At the PBEsol level, the (010) surface of LaCoAl in P21/c (8.8 Å film) shows a surface energy of 1.17 J/m2.